First-principles data

Formula; Space group; System; Functional; Remark; Result
Ca2CoAg; P4/mmm, no. 123; -1% biaxial strain parallel to (001); PBEsol; -; "mean density of states in a window of roughly ±0.2 eV centred on EF 0.965 states/eV per atom; average Fermi velocity 2.599 10⁵ m/s; near-EF spin polarization -60.47 %; largest local magnetic moment (spin contribution) 0.902 Bohr magnetons; energy difference ΔE with respect to the unstrained lattice 0.540 meV per atom; direction-averaged in-plane stress σip (positive for tension) -0.474 GPa"
Ni2GeSi; P2_1, no. 4; -2.4% biaxial strain parallel to (001); PBEsol; -; "mean density of states in a window of roughly ±0.2 eV centred on EF 0.374 states/eV per atom; energy difference ΔE with respect to the unstrained lattice 6.119 meV per atom; direction-averaged in-plane stress σip (positive for tension) -3.342 GPa"
WMoCo6; P-6m2, no. 187; -1% strain applied along the [0001] axis; PBE; -; "mean density of states in a window of roughly ±0.2 eV centred on EF 0.688 states/eV per atom; near-EF spin polarization -17.87 %; largest local magnetic moment (spin contribution) 0.378 Bohr magnetons; energy difference ΔE with respect to the unstrained lattice 1.734 meV per atom; uniaxial tensile stress (negative in compression) -4.567 GPa"
GdLaRu4Si4; Cmmm, no. 65; +1% biaxial strain parallel to (010); r²SCAN; -; "mean density of states in a window of roughly ±0.2 eV centred on EF 0.471 states/eV per atom; near-EF spin polarization -2.23 %; largest local magnetic moment (spin contribution) 6.826 Bohr magnetons"
NiZnGa4; C2/m, no. 12; -0.75% biaxial strain parallel to (001); PBEsol; -; "mean density of states in a window of roughly ±0.2 eV centred on EF 0.315 states/eV per atom; direction-averaged in-plane stress σip (positive for tension) -1.116 GPa"
PbSi2C2Sn; P3m1, no. 156; -1.5% biaxial strain parallel to (0001); rev-vdW-DF2; -; "mean density of states in a window of roughly ±0.2 eV centred on EF 0.278 states/eV per atom; energy difference ΔE with respect to the unstrained lattice 8.531 meV per atom; direction-averaged in-plane stress σip (positive for tension) -5.556 GPa"
NbAg; Pmma, no. 51; -; PBE; -; "mean density of states in a window of roughly ±0.2 eV centred on EF 0.649 states/eV per atom; average Fermi velocity 4.393 10⁵ m/s"
NbMoSe2Te2; P-6m2, no. 187; -; LDA; -; mean density of states in a window of roughly ±0.2 eV centred on EF 0.805 states/eV per atom
TiWAl6; C2/m, no. 12; -; MS2; -; mean density of states in a window of roughly ±0.2 eV centred on EF 0.220 states/eV per atom
Si3CSn2; P3m1, no. 156; +3% biaxial strain parallel to (0001); PBEsol; -; "mean density of states in a window of roughly ±0.2 eV centred on EF 0.119 states/eV per atom; energy difference ΔE with respect to the unstrained lattice 17.97 meV per atom; direction-averaged in-plane stress σip (positive for tension) 4.635 GPa"
MnP-type NiSi; Pnma, no. 62; -1% biaxial strain parallel to (001); r²SCAN; -; "mean density of states in a window of roughly ±0.2 eV centred on EF 0.246 states/eV per atom; energy difference ΔE with respect to the unstrained lattice 2.787 meV per atom; direction-averaged in-plane stress σip (positive for tension) -3.587 GPa"
ScNbGe2; Amm2; -; PBEsol; -; "mean density of states in a window of roughly ±0.2 eV centred on EF 0.578 states/eV per atom; average Fermi velocity 3.553 10⁵ m/s"
ScCoGa5; P4/mmm; on the lattice of YCoGa5; PBE; -; mean density of states in a window of roughly ±0.2 eV centred on EF 0.341 states/eV per atom
Ge3Sn; P-4m2, no. 115; -1.2% strain applied along the [110] axis; LDA; -; "mean density of states in a window of roughly ±0.2 eV centred on EF 0.035 states/eV per atom; energy difference ΔE with respect to the unstrained lattice 0.895 meV per atom; uniaxial tensile stress (negative in compression) -0.971 GPa"
FePtB2; Imma; -; PBEsol; -; "mean density of states in a window of roughly ±0.2 eV centred on EF 0.544 states/eV per atom; near-EF spin polarization -51.11 %; largest local magnetic moment (spin contribution) 0.759 Bohr magnetons"
RuNiSi4; R-3m, no. 166; -; PBEsol; -; mean density of states in a window of roughly ±0.2 eV centred on EF 0.345 states/eV per atom
HfMoSe3Te; P3m1, no. 156; (0001) plane strained biaxially by +3%, remaining dimensions unchanged; rev-vdW-DF2; -; "mean density of states in a window of roughly ±0.2 eV centred on EF 0.334 states/eV per atom; energy difference ΔE with respect to the unstrained lattice 16.26 meV per atom; direction-averaged in-plane stress σip (positive for tension) 3.696 GPa"
CoNi2Cu; R3m; +2.4% uniaxial strain along [11-20]; r2SCAN+rVV10; -; "mean density of states in a window of roughly ±0.2 eV centred on EF 1.004 states/eV per atom; average Fermi velocity 3.058 10⁵ m/s; near-EF spin polarization -70.85 %; largest local magnetic moment (spin contribution) 1.960 Bohr magnetons"
Pb2TiMnO6; P4/mmm; +2% biaxial strain in the (001) plane; PBE+U; -; "mean density of states in a window of roughly ±0.2 eV centred on EF 0.289 states/eV per atom; near-EF spin polarization 53.86 %; largest local magnetic moment (spin contribution) 3.407 Bohr magnetons"
PtSSe; C2/m; -; LDA; doubtful; mean density of states in a window of roughly ±0.2 eV centred on EF 0.175 states/eV per atom
AcH2; Fm-3m, no. 225; -0.75% strain applied along the [111] axis; LDA+SOC; -; "mean density of states in a window of roughly ±0.2 eV centred on EF 0.301 states/eV per atom; average Fermi velocity 5.657 10⁵ m/s; energy difference ΔE with respect to the unstrained lattice 0.318 meV per atom; uniaxial tensile stress (negative in compression) -0.823 GPa"
Cs2PdAgF6; Fm-3m; -; rev-vdW-DF2; -; mean density of states in a window of roughly ±0.2 eV centred on EF 0.394 states/eV per atom
AuZn3; Pm-3m; -; PW91; -; mean density of states in a window of roughly ±0.2 eV centred on EF 0.252 states/eV per atom
CoCuAl2; P4/mmm, no. 123; at 7.5 GPa; PBEsol; -; mean density of states in a window of roughly ±0.2 eV centred on EF 0.456 states/eV per atom